We ran MACE-MPA-0 (machine-learned potential) on the (100) surface plane of ordered W₀.₅Mo₀.₅ (#129) (4.4 Å film) and found that its γ_surf is 2.81 J/m^2. When the point defect Zn_Cu (site 2 of 2) in Cu₃VS₂Te₂ (#35) (1 in 12) is calculated with hybrid DFT (HSE06) (remark: doubtful: it includes the strain energy of another functional's geometry), the ΔE_sub is -0.07 eV. When GdRhSi (Pnma) is calculated with DFT-PBEsol, the lowest optical-branch frequency at the BZ center (negative for an imaginary mode) is 97.57 cm^-1. We ran r2SCAN+D3(BJ) on InGaSe₃ (#12) and found that its lattice parameter along the a axis is 13.24 angstrom, its length of lattice vector b is 3.847 angstrom, its lattice parameter c is 10.44 angstrom, its density is 5.284 g cm⁻³, its mean nearest-neighbour (NN) spacing is 2.468 angstrom and its lattice angle β of the conventional cell is 95.06 deg. We ran DFT (r2SCAN) on NiCu2 (P-3m1) and found that its lattice parameter along the a axis is 2.493 angstrom, its lattice parameter c is 6.143 angstrom, its density is 9.332 g cm⁻³, its mean nearest-neighbour (NN) spacing is 2.489 angstrom and its separation of the closest pair of atoms is 2.489 angstrom. When InGaAl4As6 (Cm) is calculated with M06, the calculated band gap is 2.31 eV. We ran DFT-PBEsol on Hg2GeTe4 (C2) and found that its lattice parameter along the a axis is 8.608 angstrom, its length of lattice vector b is 11.98 angstrom, its lattice parameter c is 6.083 angstrom, its density is 7.358 g cm⁻³, its mean nearest-neighbour (NN) spacing is 2.678 angstrom and its average nearest-neighbor distance around Hg (CN = 4) is 2.835 angstrom. We ran r2SCAN+rVV10 on the point defect Pt_Ni in Ru₂NiCuAl₄ (#8) (1 in 4) and found that its density of states N(E) averaged over approximately EF ± 0.4 eV is 0.327 states/eV per atom.